Computed values

With r2SCAN+rVV10 with HSE06 band edges, we obtain for HfIr<sub>3</sub> (100) on a cubic carbon (100) substrate (remark: this method failed a lab check: a barrier's change between two metals on one substrate) a barrier height Φ<sub>Bn</sub> of 4.48 eV and a barrier height Φ<sub>Bp</sub> of 0.825 eV.

Calculations on rhodium silicide (110) on a lanthanum indate (100) substrate with r2SCAN+rVV10 with HSE06 band edges (remark: this method failed a lab check: a barrier's change between two metals on one substrate) yield a barrier height Φ<sub>Bn</sub> of 1.11 eV and a barrier height Φ<sub>Bp</sub> of 3.24 eV.

Calculations on tungsten carbide (11-20) on a scandium tantalate (010) substrate with r2SCAN+rVV10 with HSE06 band edges (remark: this method failed a lab check: a barrier's change between two metals on one substrate) yield a barrier height Φ<sub>Bn</sub> of 1.27 eV and a barrier height Φ<sub>Bp</sub> of 4.52 eV.

With r2SCAN+rVV10 with HSE06 band edges, we obtain for cadmium (10-10)/single-layer MoSSe (Se side down) (remark: this method failed a lab check: a barrier's change between two contacts, against spectra) a barrier height Φ<sub>Bn</sub> of 0.674 eV and a barrier height Φ<sub>Bp</sub> of 1.27 eV.

Calculations on aluminum (100) on a SrAgP (10-12) substrate with r2SCAN+rVV10 with HSE06 band edges (remark: this method failed a lab check: a barrier's change between two metals on one substrate) yield a barrier height Φ<sub>Bn</sub> of 0.904 eV and a barrier height Φ<sub>Bp</sub> of 0.0390 eV.

With r2SCAN with hybrid band edges, we obtain for an amorphous Sr<sub>0.9</sub>Zr<sub>0.1</sub>O<sub>1.1</sub>/4H-SiC stack (remark: a learned potential made the glass; this method failed a lab check: barrier for electrons) a conduction band offset ΔE<sub>c</sub> (positive if lower in 4H-SiC) of -0.527 eV.

Calculations on Co<sub>2</sub>MnSi (110) on a barium magnesium tungstate (110) substrate with r2SCAN+rVV10 with HSE06 band edges (remark: this method failed a lab check: a barrier's change between two metals on one substrate) yield a barrier height Φ<sub>Bn</sub> of 0.233 eV and a barrier height Φ<sub>Bp</sub> of 4.06 eV.

Calculations on Fm-3m Ir(111) on I4/mmm Ba2ZnN2(110) with r2SCAN+rVV10 with HSE06 band edges (remark: this method failed a lab check: a barrier's change between two metals on one substrate) yield a barrier height Φ<sub>Bn</sub> of 0.0735 eV and a barrier height Φ<sub>Bp</sub> of 1.11 eV.

Calculations on titanium(III) oxide (11-20) on an AgYTe<sub>2</sub> (101) substrate with r2SCAN+rVV10 with HSE06 band edges (remark: this method failed a lab check: a barrier's change between two metals on one substrate) yield a barrier height Φ<sub>Bn</sub> of 0.493 eV and a barrier height Φ<sub>Bp</sub> of 0.944 eV.

Calculations on an amorphous Sr<sub>0.8</sub>Lu<sub>0.2</sub>O<sub>1.1</sub>/gallium nitride stack with r2SCAN with hybrid band edges (remark: a learned potential made the glass; this method failed a lab check: barrier for electrons) yield a conduction band offset ΔE<sub>c</sub> (positive if lower in GaN) of 1.19 eV.

Calculations on a gadolinium contact to gallium phosphide (001) with r2SCAN with HSE06 band edges (remark: this method failed a lab check: a barrier's change between two contacts on one III–V crystal; this method failed a lab check: a barrier's change between two nitrides or other such compounds on Si or Ge; 4f levels left out) yield a barrier height Φ<sub>Bn</sub> of 0.858 eV and a barrier height Φ<sub>Bp</sub> of 1.38 eV.

Calculations on cadmium (0001) on a Ca<sub>2</sub>Ga<sub>2</sub>O<sub>5</sub> (010) substrate with r2SCAN+rVV10 with HSE06 band edges (remark: this method failed a lab check: a barrier's change between two metals on one substrate) yield a barrier height Φ<sub>Bn</sub> of 0.745 eV and a barrier height Φ<sub>Bp</sub> of 3.26 eV.

Calculations on nickel (111)/thorium dioxide (111) with r2SCAN+rVV10 with HSE06 band edges yield a barrier height Φ<sub>Bn</sub> of 2.72 eV.

Calculations on I4/mmm NbGa3(001) on Pnnm PtO2(100) with r2SCAN+rVV10 with HSE06 band edges (remark: this method failed a lab check: a barrier's change between two metals on one substrate) yield a barrier height Φ<sub>Bn</sub> of 0.982 eV and a barrier height Φ<sub>Bp</sub> of 1.13 eV.

Calculations on silver (111) on a zinc tin antimonide (110) substrate, lattice match 3 with r2SCAN+rVV10 with HSE06 band edges (remark: this method failed a lab check: a barrier's change between two metals on one substrate) yield a barrier height Φ<sub>Bn</sub> of 0.286 eV and a barrier height Φ<sub>Bp</sub> of 0.0765 eV.

With r2SCAN+rVV10 with HSE06 band edges, we obtain for iridium (100) on a CdZnTe<sub>2</sub> (001) [zincblende (100)] substrate (remark: this method failed a lab check: a barrier's change between two metals on one substrate) a barrier height Φ<sub>Bn</sub> of 0.933 eV and a barrier height Φ<sub>Bp</sub> of 0.596 eV.

With r2SCAN+rVV10 with HSE06 band edges, we obtain for titanium trialuminide (112) on a ferroelectric orthorhombic hafnium oxide (210) substrate (remark: this method failed a lab check: a barrier's change between two metals on one substrate) a barrier height Φ<sub>Bn</sub> of 1.98 eV and a barrier height Φ<sub>Bp</sub> of 4.06 eV.

Calculations on palladium (100) on a Cu<sub>2</sub>HgSiSe<sub>4</sub> (010) substrate with r2SCAN+rVV10 with HSE06 band edges (remark: this method failed a lab check: a barrier's change between two metals on one substrate) yield a barrier height Φ<sub>Bn</sub> of 0.465 eV and a barrier height Φ<sub>Bp</sub> of 0.575 eV.

Calculations on silver (111) on a tin disulfide (0001) substrate with r2SCAN+rVV10 with HSE06 band edges (remark: this method failed a lab check: a barrier's change between two metals on one substrate) yield a barrier height Φ<sub>Bn</sub> of 0.210 eV and a barrier height Φ<sub>Bp</sub> of 2.07 eV.

Calculations on Hf<sub>3</sub>AlN (001) on an InGaP<sub>2</sub> (112) [zincblende (110)] substrate with r2SCAN+rVV10 with HSE06 band edges (remark: this method failed a lab check: a barrier's change between two metals on one substrate) yield a barrier height Φ<sub>Bn</sub> of 0.949 eV and a barrier height Φ<sub>Bp</sub> of 0.831 eV.

With r2SCAN+rVV10 with HSE06 band edges, we obtain for I4/mmm In(101) on R-3 MgTiO3(0001) (remark: this method failed a lab check: a barrier's change between two metals on one substrate) a barrier height Φ<sub>Bn</sub> of 1.71 eV and a barrier height Φ<sub>Bp</sub> of 3.55 eV.

Calculations on tungsten (110)/corundum-structured gallium oxide (0001) with r2SCAN+rVV10 with HSE06 band edges yield a barrier height Φ<sub>Bn</sub> of 1.19 eV. As measured, W on Ga2O3 (β) has a Schottky barrier for electrons of 0.97 eV (single crystal, (-201) face, 298 K, W/Au contact, thermionic emission assumed).

Calculations on silver (111) on a calcium molybdate (101) substrate with r2SCAN+rVV10 with HSE06 band edges (remark: this method failed a lab check: a barrier's change between two metals on one substrate) yield a barrier height Φ<sub>Bn</sub> of 1.43 eV and a barrier height Φ<sub>Bp</sub> of 3.39 eV.

With r2SCAN+rVV10 with HSE06 band edges, we obtain for YPt<sub>3</sub> (111) on a silica (101) (I-42d) substrate (remark: this method failed a lab check: a barrier's change between two metals on one substrate) a barrier height Φ<sub>Bn</sub> of 3.12 eV and a barrier height Φ<sub>Bp</sub> of 4.70 eV.

With r2SCAN+rVV10 with HSE06 band edges, we obtain for rhodium (110) on a boron subphosphide (01-12) substrate (remark: this method failed a lab check: a barrier's change between two metals on one substrate) a barrier height Φ<sub>Bn</sub> of 1.52 eV and a barrier height Φ<sub>Bp</sub> of 1.69 eV.

Calculations on discandium carbide (01-11) on an aluminum phosphide (110) substrate with r2SCAN+rVV10 with HSE06 band edges (remark: this method failed a lab check: a barrier's change between two metals on one substrate) yield a barrier height Φ<sub>Bn</sub> of 0.430 eV and a barrier height Φ<sub>Bp</sub> of 1.83 eV.

With r2SCAN+rVV10 with HSE06 band edges, we obtain for LaMg<sub>3</sub> (100) on a strontium hydride chloride (001) substrate (remark: this method failed a lab check: a barrier's change between two metals on one substrate) a barrier height Φ<sub>Bn</sub> of 0.910 eV and a barrier height Φ<sub>Bp</sub> of 4.13 eV.

With r2SCAN+rVV10 with HSE06 band edges, we obtain for Nb<sub>3</sub>Te<sub>4</sub> (10-10) on a praseodymium aluminate (10-14) substrate (remark: this method failed a lab check: a barrier's change between two metals on one substrate; 4f levels left out) a barrier height Φ<sub>Bn</sub> of 1.02 eV and a barrier height Φ<sub>Bp</sub> of 4.42 eV.

With r2SCAN+rVV10 with HSE06 band edges, we obtain for Ag(111) on LiF(110) (rock salt structure) a barrier height Φ<sub>Bn</sub> of 6.09 eV.

Calculations on gold (100) on a potassium peroxide (111) substrate, lattice match 3 with r2SCAN+rVV10 with HSE06 band edges (remark: this method failed a lab check: a barrier's change between two metals on one substrate) yield a barrier height Φ<sub>Bn</sub> of 3.31 eV and a barrier height Φ<sub>Bp</sub> of 0.926 eV.

With r2SCAN+rVV10 with HSE06 band edges, we obtain for HgIn (01-12) on a rubidium sulfide (111) substrate (remark: this method failed a lab check: a barrier's change between two metals on one substrate) a barrier height Φ<sub>Bn</sub> of 1.06 eV and a barrier height Φ<sub>Bp</sub> of 1.90 eV.

Calculations on Pm-3m BaMoO3(100) on Fm-3m MgS(100) with r2SCAN+rVV10 with HSE06 band edges (remark: this method failed a lab check: a barrier's change between two metals on one substrate) yield a barrier height Φ<sub>Bn</sub> of 1.85 eV and a barrier height Φ<sub>Bp</sub> of 1.98 eV.